First-principles data

With r²SCAN, we obtain for $\mathrm{F_{B}}$ in AlB2-type hafnium diboride (space group #191) (substituted fraction x = 1/16) a cell parameter a of 3.189 Å, a lattice parameter c of 3.483 Å, a ⟨d$_{NN}$⟩ (dopant site, 3-fold coordination) of 1.953 Å and a relative variation of the volume per atom of 3.337 %.
Calculations on orthorhombic gadolinium indate with GGA-PBEsol yield a cell parameter a of 5.844 Å, a b-axis lattice constant of 8.116 Å, a lattice parameter c of 5.517 Å, a density of 8.125 g/cm³, an average nearest-neighbor distance of 2.172 Å and a minimum nearest-neighbour distance of 2.138 Å.
Calculations on rhombohedral SbSc$_2$Te (space group #166) with r²SCAN yield a cell parameter a of 4.160 Å and a lattice parameter c of 20.46 Å.
With HSE06, we obtain for tetragonal Pb$_4$SeSnTe$_4$ (space group #107) a cell parameter a of 4.546 Å, a lattice parameter c of 32.31 Å, a density of 7.644 g/cm³, an average nearest-neighbor distance of 3.080 Å and a minimum nearest-neighbour distance of 2.832 Å.
With r²SCAN, we obtain for $\mathrm{B_{C}}$ (site 3 of 3) in rhombohedral C$_6$Nb$_5$Ta (space group #155) (substituted fraction x = 1/12) a cell parameter a of 6.427 Å, a lattice parameter c of 13.34 Å, a ⟨d$_{NN}$⟩ (dopant site, 5-fold coordination) of 2.209 Å and a relative variation of the volume per atom of 0.796 %.
With r²SCAN, we obtain for monoclinic HfNScZr$_2$ (space group #10) a cell parameter a of 4.422 Å, a b-axis lattice constant of 4.614 Å and a lattice parameter c of 4.615 Å.
Calculations on triclinic Al$_2$As$_7$GaIn$_4$ (space group #1) with GGA-PBEsol yield a cell parameter a of 4.175 Å, a b-axis lattice constant of 7.220 Å and a lattice parameter c of 12.53 Å.
Calculations on Ta2W2S7Se (space group Cm) with r2SCAN+D3(BJ) yield a cell parameter a of 15.50 Å, a b-axis lattice constant of 3.259 Å, a lattice parameter c of 11.30 Å, a density of 7.541 g/cm³, an average nearest-neighbor distance of 2.432 Å and a lattice parameter β (conventional cell) of 127.2 degrees.
With r²SCAN, we obtain for $\mathrm{Pt_{Pd}}$ in monoclinic As$_4$Ni$_3$PdTiZr$_2$ (space group #6) (substituted fraction x = 1/4) a cell parameter a of 6.402 Å, a b-axis lattice constant of 3.795 Å, a lattice parameter c of 7.303 Å, a ⟨d$_{NN}$⟩ (dopant site, 10-fold coordination) of 2.773 Å and a relative variation of the volume per atom of -0.005 %.
Calculations on Zn substituting for In in InNbO4 (space group Pnc2) (1 in 4) with r²SCAN yield a cell parameter a of 5.189 Å, a b-axis lattice constant of 4.810 Å, a lattice parameter c of 5.724 Å, a ⟨d$_{NN}$⟩ (dopant site, 6-fold coordination) of 2.092 Å and a relative variation of the volume per atom of -2.092 %.
Calculations on cubic CoGeSn (space group #216) with r²SCAN yield a cell parameter a of 5.891 Å.
Calculations on $\mathrm{Sn_{Si}}$ in tetragonal Au$_2$Si$_2$Y (space group #139) (substituted fraction x = 1/10) with r²SCAN yield a cell parameter a of 4.291 Å, a lattice parameter c of 10.26 Å, a ⟨d$_{NN}$⟩ (dopant site, 5-fold coordination) of 2.719 Å and a relative variation of the volume per atom of 2.757 %.